r2SCAN+rVV10 gives the reaction 1/2 Br2(g) → Br(surface) on Cu(111) surface carrying 13.7 adsorbed bromine atoms per nm², with no termination before adsorption (0.66 nm² cell) (remark: this method missed its lab check; a rebuilt layer, which a real surface needn't reach) a mean reaction energy (from zero up to this coverage) of -1.37 eV and a mean reaction energy (from 9.1 per nm² up to this coverage) of -0.93 eV. HSE06//r2SCAN+rVV10 gives the reaction 1/2 N2(g) → N(surface) on Ge(100)-p(2×2) + 1.6 N/nm², adsorbed on the bare buckled-dimer surface (1.28 nm² cell) (remark: r2SCAN+rVV10 missed its lab check on metals; a rebuilt layer, which a real surface needn't reach) a mean reaction energy (from zero up to this coverage) of 0.43 eV. rev-vdW-DF2//r2SCAN+rVV10 gives the reaction Cl(g) → Cl(surface) on Mo(100) surface carrying 5.1 adsorbed chlorine atoms per nm², with no termination before adsorption (0.79 nm² cell) (remark: r2SCAN+rVV10 missed its lab check; a rebuilt layer, which a real surface needn't reach; r2SCAN+rVV10's magnetism here may be an artefact) a mean reaction energy (from zero up to this coverage) of -4.58 eV. r2SCAN+rVV10 gives the reaction O(surface) + 2 HF(g) → 2 F(surface) + H2O(g) on rearranged form of fluorinated rutile TiO2(110), with terminal F and bridging F, after replacing 5.2 O per nm² by 2 F each (1.15 nm² cell) (remark: not checked against measurements; a rebuilt layer, which a real surface needn't reach; sensitive to the slab's thickness) a mean reaction energy (from zero up to this coverage) of -0.99 eV and a mean reaction energy (from 3.5 per nm² up to this coverage) of -1.01 eV. r2SCAN+rVV10 predicts that the reaction O(surface) + F2(g) → 2 F(surface) + 1/2 O2(g) on initially bare wurtzite-structure ZnO(10-10) in which each of 8.9 O per nm² has been replaced by 2 F (1.34 nm² cell) (remark: not checked against measurements) has a mean reaction energy (from zero up to this coverage) of -4.73 eV. rev-vdW-DF2//r2SCAN+rVV10 predicts that the reaction 1/2 Cl2(g) → Cl(surface) on W(110) surface carrying 3.5 adsorbed chlorine atoms per nm², with no termination before adsorption (0.85 nm² cell) (remark: r2SCAN+rVV10 missed its lab check) has a mean reaction energy (from zero up to this coverage) of -2.83 eV and a mean reaction energy (from 1.2 per nm² up to this coverage) of -2.84 eV. HSE06//r2SCAN+rVV10 gives the reaction H(surface) + 1/2 F2(g) → F(surface) + 1/2 H2(g) on Si(110), with one H on each top Si atom, after replacing 7.2 H per nm² by F (1.25 nm² cell) (remark: r2SCAN+rVV10 missed its lab check on metals) a mean reaction energy (from zero up to this coverage) of -3.67 eV. rev-vdW-DF2//r2SCAN+rVV10 predicts that the reaction O(surface) + 2 HF(g) → 2 F(surface) + H2O(g) on initially bare bixbyite In₂O₃(111) surface after replacement of 0.6 O/nm² with F (2 F per O replaced) (1.78 nm² cell) (remark: not checked against measurements) has a mean reaction energy (from zero up to this coverage) of -1.99 eV. r2SCAN+rVV10 gives the reaction HCl(g) → Cl(surface) + 1/2 H2(g) on TiN(100) surface carrying 2.8 adsorbed chlorine atoms per nm², with no adsorbates beforehand (0.71 nm² cell) (remark: not checked against measurements) a mean reaction energy (from zero up to this coverage) of -1.77 eV. HSE06//r2SCAN+rVV10 predicts that the reaction O(surface) + 2 HF(g) → 2 F(surface) + H2O(g) on initially clean (100) surface of MgO after 5.7 O per nm² have each been replaced by 2 F (1.41 nm² cell) (remark: not checked against measurements; a rebuilt layer, which a real surface needn't reach) has a mean reaction energy (from zero up to this coverage) of -2.23 eV and a mean reaction energy (from 2.8 per nm² up to this coverage) of -2.45 eV. rev-vdW-DF2//r2SCAN+rVV10 gives the reaction OH(surface) + HF(g) → F(surface) + H2O(g) on hydroxylated rutile SnO2(110), with 4.7 terminal OH and 4.7 bridging OH per nm², after replacing 0.8 OH per nm² by F (1.29 nm² cell) (remark: not checked against measurements; sensitive to the slab's thickness) a mean reaction energy (from zero up to this coverage) of -0.19 eV. rev-vdW-DF2//r2SCAN+rVV10 predicts that the reaction H2O(g) → O(surface) + H2(g) on initially bare Al(110), after adsorbing 1.1 O per nm² (0.90 nm² cell) (remark: r2SCAN+rVV10 missed its lab check) has a mean reaction energy (from zero up to this coverage) of -1.67 eV. HSE06//r2SCAN+rVV10 predicts that the reaction Cl(g) → Cl(surface) on AlN(10-10) surface carrying 2.2 adsorbed chlorine atoms per nm², with no adsorbates beforehand (0.93 nm² cell) (remark: not checked against measurements) has a mean reaction energy (from zero up to this coverage) of -2.94 eV. RPBE//r2SCAN+rVV10 gives the reaction N(surface) + H2O(g) + 1/2 H2(g) → O(surface) + NH3(g) on initially bare cubic TaN(100), after replacing 10.4 N per nm² by O (0.77 nm² cell) (remark: not checked against measurements; a rebuilt layer, which a real surface needn't reach; the starting surface has a lower form) a mean reaction energy (from zero up to this coverage) of -1.30 eV and a mean reaction energy (from 7.8 per nm² up to this coverage) of -1.27 eV. RPBE//r2SCAN+rVV10 gives the reaction 1/2 Br2(g) → Br(surface) on initially bare Ag(100), after adsorbing 6.0 Br per nm² (1.33 nm² cell) (remark: r2SCAN+rVV10 missed its lab check) a mean reaction energy (from zero up to this coverage) of -1.19 eV and a mean reaction energy (from 3.0 per nm² up to this coverage) of -1.08 eV. RPBE//r2SCAN+rVV10 gives the reaction O(g) → O(surface) on Pt(111) surface carrying 15.0 adsorbed oxygen atoms per nm², with no termination before adsorption (0.80 nm² cell) (remark: r2SCAN+rVV10 missed its lab check; a rebuilt layer, which a real surface needn't reach; r2SCAN+rVV10's magnetism here may be an artefact) a mean reaction energy (from zero up to this coverage) of -3.30 eV. RPBE//r2SCAN+rVV10 predicts that the reaction Cl(g) → Cl(surface) on GaAs(110) surface carrying 5.9 adsorbed chlorine atoms per nm², with no adsorbates beforehand (1.35 nm² cell) (remark: r2SCAN+rVV10 missed its lab check on metals; a rebuilt layer, which a real surface needn't reach) has a mean reaction energy (from zero up to this coverage) of -2.84 eV. RPBE//r2SCAN+rVV10 gives the reaction Br(g) → Br(surface) on Au(100) surface carrying 17.8 adsorbed bromine atoms per nm², with no termination before adsorption (1.34 nm² cell) (remark: r2SCAN+rVV10 missed its lab check; a rebuilt layer, which a real surface needn't reach) a mean reaction energy (from zero up to this coverage) of -1.32 eV. RPBE//r2SCAN+rVV10 gives the reaction O(g) → O(surface) on initially bare RuAl(110), after adsorbing 4.0 O per nm² (1.00 nm² cell) (remark: r2SCAN+rVV10 missed its lab check; r2SCAN+rVV10's magnetism here may be an artefact; this coverage is unstable against its neighbours, or a lower structure was missed) a mean reaction energy (from zero up to this coverage) of -5.51 eV. r2SCAN+rVV10 gives the reaction O(surface) + Cl2(g) → 2 Cl(surface) + 1/2 O2(g) on initially bare α-Al2O3(0001), after replacing 7.3 O per nm² by 2 Cl each (1.37 nm² cell) (remark: not checked against measurements; a rebuilt layer, which a real surface needn't reach) a mean reaction energy (from zero up to this coverage) of 0.05 eV. RPBE//r2SCAN+rVV10 gives the reaction O(surface) + Br2(g) → 2 Br(surface) + 1/2 O2(g) on initially clean monoclinic ZrO₂(-111) with 0.8 O per nm² each replaced by 2 Br (1.33 nm² cell) (remark: not checked against measurements) a mean reaction energy (from zero up to this coverage) of 0.04 eV. r2SCAN+rVV10 predicts that the reaction OH(surface) + HCl(g) → Cl(surface) + H2O(g) on hydroxylated m-HfO₂(-111) (2.3 terminal and 2.3 bridging OH nm⁻²) after exchange of 1.5 OH nm⁻² for Cl (1.31 nm² cell) (remark: not checked against measurements) has a mean reaction energy (from zero up to this coverage) of -0.55 eV and a mean reaction energy (from 0.8 per nm² up to this coverage) of -0.54 eV. rev-vdW-DF2//r2SCAN+rVV10 gives the reaction H(g) → H(surface) on initially bare diamond(100), with symmetric dimers (2×1), after adsorbing 19.8 H per nm² (1.01 nm² cell) (remark: r2SCAN+rVV10 missed its lab check on metals; a rebuilt layer, which a real surface needn't reach; r2SCAN+rVV10's magnetism here may be an artefact) a mean reaction energy (from zero up to this coverage) of -3.89 eV. RPBE//r2SCAN+rVV10 predicts that the reaction HCl(g) → HCl(surface, split or whole) on initially bare β-Si3N4(10-10), after adsorbing 2.3 HCl per nm² (1.32 nm² cell) (remark: not checked against measurements; a rebuilt layer, which a real surface needn't reach) has a mean reaction energy (from zero up to this coverage) of -3.78 eV and a mean reaction energy (from 1.5 per nm² up to this coverage) of -3.88 eV. r2SCAN+rVV10 predicts that the reaction OH(surface) + 1/2 Cl2(g) → Cl(surface) + 1/2 O2(g) + 1/2 H2(g) on hydroxylated β-Ga₂O₃(010) (initially 5.8 terminal and 5.8 bridging OH/nm²) with 8.7 OH/nm² replaced by Cl (1.37 nm² cell) (remark: not checked against measurements; a rebuilt layer, which a real surface needn't reach) has a mean reaction energy (from zero up to this coverage) of 1.40 eV. RPBE//r2SCAN+rVV10 gives the reaction O(surface) + F2(g) → 2 F(surface) + 1/2 O2(g) on initially bare amorphous InGaZnO4, after replacing 3.4 O per nm² by 2 F each (1.16 nm² cell) (remark: not checked against measurements; a rebuilt layer, which a real surface needn't reach; one patch of a glass that a learned potential made) a mean reaction energy (from zero up to this coverage) of -4.43 eV. rev-vdW-DF2//r2SCAN+rVV10 gives the reaction S(surface) + 1/2 Cl2(g) → Cl(surface) + 1/2 S2(g) on monolayer MoS2, after replacing 1.4 S per nm² by Cl (1.40 nm² cell) (remark: not checked against measurements) a mean reaction energy (from zero up to this coverage) of 1.72 eV. r2SCAN+rVV10 predicts that the reaction HF(g) → HF(surface, split or whole) on HF-covered InP(110) (0.7 HF/nm², initially bare) (1.47 nm² cell) (remark: this method missed its lab check on metals) has a mean reaction energy (from zero up to this coverage) of -0.96 eV. r2SCAN+rVV10 gives the reaction 1/2 S2(g) → S(surface) on Ni(100) surface carrying 8.3 adsorbed sulfur atoms per nm², with no termination before adsorption (0.96 nm² cell) (remark: this method missed its lab check) a mean reaction energy (from zero up to this coverage) of -3.30 eV and a mean reaction energy (from 4.2 per nm² up to this coverage) of -2.83 eV.